- BiCaO2I [I4mm, #107], (100) slab, 8.0 Å slab: DFT-LDA ionisation energy 5.62 eV
- copper zinc gallium selenide CuZnGaSe3 [Cm, #8], (010) slab, 7.9 Å slab: HSE06 hybrid DFT ionisation energy 5.87 eV
- Al2Ga4AsSb5 [C2, #5], (100) slab, 19.2 Å slab: HSE06 hybrid DFT ionisation energy 5.03 eV
- Ba2Se3 [I41md], (110) surface, 6.4 Å film: r2SCAN meta-GGA ionisation energy 4.23 eV
- Sr2Pb intermetallic [Pnma, #62], (001) slab, 10.1 Å slab: r2SCAN meta-GGA ionisation energy 2.61 eV
- CdSnSb2 [I-42d], (110) surface, 18.4 Å film: HISS+SOC ionisation energy 4.89 eV
- PdP2S6 [C2, #5], sheet, layer count 3: r2SCAN meta-GGA ionisation energy 6.36 eV
- tungsten molybdenum sulfide WMo4S10 [Cm, #8], sheet, layer count 1: BEEF-vdW ionisation energy 6.22 eV
- GaIn3PSb3 [R3m, #160], (11-20) slab, 8.8 Å slab: DFT (PBEsol) ionisation energy 4.71 eV
- alpha-sodium monouranate, (100) slab, 5.7 Å slab: r2SCAN+D3(BJ) ionisation energy 5.75 eV
- Cd4SSe3 [C2/m], (010) surface, 7.9 Å film: r2SCAN meta-GGA ionisation energy 5.29 eV
- Ra2Sn intermetallic [Fm-3m, #225], (111) slab, 19.6 Å slab: r2SCAN meta-GGA ionisation energy 2.04 eV
- cadmium mercury telluride CdHgTe2 [Pnma, #62], (001) slab, 18.0 Å slab: DFT-LDA ionisation energy 5.10 eV
- In4GaN5 [Imm2], (100) surface, 3.4 Å film: DFT-LDA ionisation energy 5.59 eV
- strontium gold phosphide SrAuP, (100) film, ~8 Å thick, indexed on the ordered crystal's axes, outermost Au replaced by Ag: HSE12+SOC ionisation energy 3.16 eV
- copper vanadium fluoride CuV2F12, sheet: r2SCAN meta-GGA ionisation energy 8.29 eV
- Mg3Bi2, (0001) film, about 14 Å thick, with Sb for the outermost Bi: HSE12s ionisation energy 5.67 eV
- CBiO3 [R-3m], sheet, 2 layers: r2SCAN+D3(BJ) ionisation energy 5.53 eV
- In5AsSb4 [I-4], (100) surface, 5.1 Å film: r2SCAN+D4 ionisation energy 4.60 eV
- tungsten ditelluride [P-6m2, #187], sheet, layer count 3: rVV10 ionisation energy 4.78 eV
- dicalcium manganate [Pbam, #55], (010) slab, 9.2 Å slab: r2SCAN+rVV10 ionisation energy 4.52 eV
- CsLaTe2 [R-3m], (11-20) surface, 11.7 Å film: r2SCAN+D3(BJ)-ATM ionisation energy 4.23 eV
- CuSrSF [P4/nmm, #129], (100) slab, 5.8 Å slab: r2SCAN+D4 ionisation energy 3.37 eV
- copper cobalt sulfide CuCoS2 [R-3m, #166], (11-20) slab, 11.6 Å slab: HSE06 hybrid DFT ionisation energy 6.19 eV
- gallium aluminum antimonide GaAlSb2 [I-42d, #122], (110) slab, 13.0 Å slab: MS0 ionisation energy 4.87 eV
- scandium(III) selenide [P-3m1, #164], sheet, layer count 3: SCAN+rVV10 ionisation energy 6.64 eV
- W2SeTe3 [P2/m], sheet, 1 layer: r2SCAN+rVV10 (remark: doubtful) ionisation energy 5.11 eV
- copper chromium sulfide Cu2CrS4, sheet: DFT (PBEsol) ionisation energy 5.38 eV
- NaGeSb [P6_3mc, #186], (10-10) slab, 3.5 Å slab: DFT (PBEsol) ionisation energy 4.58 eV
- titanium dichloride [Fmm2, #42], sheet, layer count 1: rev-vdW-DF2 ionisation energy 4.44 eV
- lanthanum gallium selenide LaGaSe2 [Cmcm, #63], (001) slab, 8.4 Å slab: TASK ionisation energy 3.43 eV
- SrMgSn intermetallic [Pnma, #62], (010) slab, 4.9 Å slab: DFT (PBEsol) ionisation energy 2.13 eV